Calculated properties

## phi-AgIn2 [I4/mcm, No. 140], Ta substituting for In (TaIn), 1 out of 16
DFT-HSE06 results
D(E) averaged from about 0.4 eV below to about 0.4 eV above EF: 0.393 states/eV per atom

## Ti5V3C2N2 [Cm, No. 8]
DFT-PBEsol results
E_form: -0.99 eV per atom

## scandium platinum selenide (Sc6PtSe5) [C2/m, No. 12]
DFT-r2SCAN results
D(E) averaged from about 0.4 eV below to about 0.4 eV above EF: 0.440 states/eV per atom

## Ag3ZnIn8, (111) film, about 11 Å thick, with Sn for the outermost In
DFT-PBEsol results
average nearest-neighbor distance ⟨dNN⟩: 2.813 Å
thickness d from the bottommost to the topmost atom: 9.394 Å
first-neighbor distance from a substitutional site to the film's host atoms: 2.750 Å

## intermetallic Sc2ZnAl3 [P63/mmc, No. 194], Sn substituting for Zn (SnZn), 1 out of 6
r²SCAN+D3(BJ) results
D(E) averaged from about 0.4 eV below to about 0.4 eV above EF: 0.605 states/eV per atom

## intermetallic YPt2Cu [P4/mmm, No. 123]
DFT-r2SCAN results
D(E) averaged from about 0.4 eV below to about 0.4 eV above EF: 0.161 states/eV per atom

## InGa7P5As3 [Pm]
DFT-r2SCAN results
lattice constant a: 6.848 Å
lattice parameter b: 3.951 Å
c: 13.11 Å

## chromium tin oxide (CrSnO4) [I-4m2, No. 119], (1 0 0) slab, film thickness 3.8 Å
BEEF-vdW results
magnetic moment: 0.33 Bohr magnetons per atom

## MnAu3Al2 [C2/m], Re substituting for Mn, 1 in 6
DFT-r2SCAN results
remark: not the ground state
D(E) averaged from about 0.4 eV below to about 0.4 eV above EF: 0.287 states/eV per atom
spin polarisation in the vicinity of the Fermi level: 1.66 %
total spin moment ms of the cell: 21.17 μ_B
maximum site-projected spin moment: 4.082 μ_B

## intermetallic ScZr8, (10-10) thin film, ~7 Å thick ({11-20} of the parent hexagonal lattice)
DFT-PBEsol results
D(E) averaged from about 0.2 eV below to about 0.2 eV above EF: 1.678 states/eV per atom

## A-type Ho2O3
DFT-PBEsol results
remark: not the ground state
lattice constant a: 3.621 Å
c: 5.759 Å
density: 9.595 g/cc
average nearest-neighbor distance ⟨dNN⟩: 2.250 Å
shortest interatomic distance d_min: 2.182 Å
expt.: Ho2O3 (Ia-3): density = 8.41 g/cm³

## In3Al4As5Sb2 [Cm], neutral Sb-on-As antisite (site 4 of 5), 42-atom cell
DFT-HSE06 results
calculated largest energy gap near the Fermi level: 0.946 eV
calculated gap between the highest occupied and lowest unoccupied levels: 0.946 eV